r2SCAN predicts that Si-site As in FeB-type TiSi (space group Pnma, #62) (1 of 16 replaced) has a DOS within ~0.4 eV of EF of 0.388 states/eV per atom.